1. trigonal Cs$_2$F$_6$FeLi in P-3m1, #164: HSEsol largest local magnetic moment (spin contribution) 4.313 μB
2. NaVS2 in C2/m, +3% biaxial strain in the (001) plane: PBEsol largest local magnetic moment (spin contribution) 1.618 μB, total energy per atom referenced to zero strain 10.36 meV atom⁻¹, average in-plane stress (tensile positive) 3.031 GPa